thermal ALD of Mo₅Si₃ from the heteroleptic molybdenum precursor Mo((CH₃)₃CN)2(N(CH₃)₂)2 and the co-reactant Si₃H₈ on Si-terminated Mo₅Si₃(110), doses: 10 Pa for 2 s then 100 Pa for 10 s, with 5 s purges | a mean-field microkinetic model on optB88-vdW//rev-vdW-DF2 (worse than guessing on published processes) (remark: this model missed its lab check; growth from the precursor alone may be false; the model has no sink for the precursor's carbon, so any that stays limits growth; saturation is unsure, as dense layers rebuild the surface; no growth of Mo5Si3, with solid C favoured; that may be false, as this functional puts deposition too far uphill) | net Mo gain per ALD cycle at a substrate temperature of 100 °C: 0.00 atoms/nm² | net Si gain per ALD cycle at a substrate temperature of 100 °C: 0.00 atoms/nm²
Mo₂N thermal ALD using MoI₄ as the first precursor and NH₃ as the second, on the Mo/N-terminated β-Mo₂N(001) substrate, doses: 10 Pa for 2 s then 100 Pa for 10 s, with 5 s purges | a mean-field microkinetic model on RPBE//rev-vdW-DF2 (worse than guessing on published processes) (remark: this model missed its lab check; the model lacks some of a nitride's states, so a lack of growth may be false; growth from the precursor alone may be false; saturation is unsure, as dense layers rebuild the surface; no growth of Mo2N; that may be false, as this functional puts deposition too far uphill) | net Mo gain per ALD cycle at a substrate temperature of 100 °C: 0.00 atoms/nm² | net N gain per ALD cycle at a substrate temperature of 100 °C: 0.00 atoms/nm² | net Mo gain per ALD cycle at a substrate temperature of 200 °C: 0.00 atoms/nm² | net N gain per ALD cycle at a substrate temperature of 200 °C: 0.00 atoms/nm²
Mo thermal ALD on Mo(321) (precursor: Mo(allyl)Cp(CO)2, reactant: H₂), doses: 10 Pa for 2 s then 100 Pa for 10 s, with 5 s purges | a mean-field microkinetic model on r2SCAN+rVV10//rev-vdW-DF2 (worse than guessing on published processes) (remark: this model missed its lab check; every site acts as a step edge in the model; the precursor already loosens a ligand as it lands; the model has no sink for the precursor's carbon, so any that stays limits growth; saturation is unsure, as dense layers rebuild the surface; no growth of Mo, with solid C favoured; that may be false, as this functional puts deposition too far uphill) | net Mo gain per ALD cycle at a substrate temperature of 200 °C: 0.028 atoms/nm² | net Mo gain per ALD cycle at a substrate temperature of 300 °C: 0.064 atoms/nm² | net Mo gain per ALD cycle at a substrate temperature of 400 °C: 0.10 atoms/nm²
thermal MoSi₂ ALD on the Si termination of hexagonal MoSi₂(101̄1) with MoBr₄ in the first half-cycle and SiH₄ in the second, doses: 10 Pa for 2 s then 100 Pa for 10 s, with 5 s purges | a mean-field microkinetic model on rev-vdW-DF2 (worse than guessing on published processes) (remark: this model missed its lab check; growth from the precursor alone may be false; some by-products' volatility is assumed; saturation is unsure, as dense layers rebuild the surface; self-limited growth, off the film's composition; the amount may depend on the film's assumed reach; the cycles swing, perhaps falsely, and their mean is taken) | net Mo gain per ALD cycle at a substrate temperature of 100 °C: 2.3 atoms/nm² | net Si gain per ALD cycle at a substrate temperature of 100 °C: 1.0 atoms/nm²